Calculations on a (112̄0) slab of gold antimonide Au₃Sb₂ (space group No. 164) (thickness t = 9.9 Å) with PBEsol yield a surface formation energy of 0.6 J m-2.